Simulation summary

Compound & Space group & Method & Calculated band gap [eV] \\
\hline
thallium barium oxide Tl₂BaO₂ & R3̄m & HSE06 & 2.39 \\
MgB₂C₂ & I4/mcm & HSE06 & 1.52 \\